formula	symmetry	case	theory	remark	result
PtTa	-	(110) surface slab, thickness ≈ 9 Å, indexed as {11-22} in the underlying hexagonal cell	PBEsol	-	density of states within about 0.2 eV of the Fermi level 0.790 states/eV per atom
Pt4NiCu4	I4/mmm	-	PBEsol	-	density of states within about 0.2 eV of the Fermi level 0.846 states/eV per atom; shear modulus (Hill average) 65.95 GPa; Young's modulus (Hill average) 180.2 GPa; elastic constant C11 328.6 GPa; elastic constant C12 155.4 GPa; elastic constant C13 199.5 GPa
PdNb4Ta5(110) slab	P4/mmm	film thickness 9.3 Å	r²SCAN+SOC	-	density of states within about 0.2 eV of the Fermi level 1.046 states/eV per atom
Cu5Pd7(100) slab	C2/m	film thickness 10.8 Å	vdW-DF-cx	-	density of states within about 0.2 eV of the Fermi level 1.295 states/eV per atom
AlAu2Ba6(100) slab	Fmmm	film thickness 11.4 Å	r2SCAN	-	density of states within about 0.2 eV of the Fermi level 0.922 states/eV per atom
VMoS4	Cm	ultrathin sheet, 2-layer-thick film	HSE06+D3(BJ)	-	density of states within about 0.2 eV of the Fermi level 0.300 states/eV per atom
Y3C	-	(11-20) surface slab, thickness ~7 Å, Lu replacing the outermost Y atoms	r2SCAN	-	density of states within about 0.2 eV of the Fermi level 0.762 states/eV per atom
Sb5Se5S2(100) slab	C2/m	film thickness 19.7 Å	HSEsol	-	density of states within about 0.2 eV of the Fermi level 0.268 states/eV per atom
AlAg4(101) slab	I4/m	film thickness 10.2 Å	r2SCAN	doubtful	density of states within about 0.2 eV of the Fermi level 0.326 states/eV per atom
MoTi3Si4(010) slab	Cmc2_1	film thickness 9.9 Å	r²SCAN+SOC	-	density of states within about 0.2 eV of the Fermi level 0.677 states/eV per atom
AlCu2Ag(100) slab	Pmmn	film thickness 12.9 Å	vdW-DF-C09	-	density of states within about 0.2 eV of the Fermi level 0.385 states/eV per atom
Sn2AuPtSr	-	(100) surface slab, film thickness ~9 Å, plane indexed on the ordered lattice, Pb replacing the outermost Sn atoms	HSE06	doubtful	density of states within about 0.2 eV of the Fermi level 0.404 states/eV per atom
Y4SiGeS2	I-4m2	-	SG4	-	density of states within about 0.2 eV of the Fermi level 0.218 states/eV per atom
NiCo4(010) slab	Immm	film thickness 5.2 Å	PBEsol	-	density of states within about 0.2 eV of the Fermi level 1.434 states/eV per atom; spin polarisation near the Fermi level -77.37 %; largest spin moment on one atom 1.880 μB
In2GeSTe2	P3m1	-	r2SCAN	-	density of states within about 0.2 eV of the Fermi level 0.271 states/eV per atom; shear modulus (Hill average) 13.59 GPa; Young's modulus (Hill average) 35.43 GPa; elastic constant C11 70.26 GPa; elastic constant C12 30.68 GPa; elastic constant C13 24.99 GPa
Mo	Pm-3n	(001) surface, 8.1 Å film	MS0	doubtful	density of states within about 0.2 eV of the Fermi level 0.854 states/eV per atom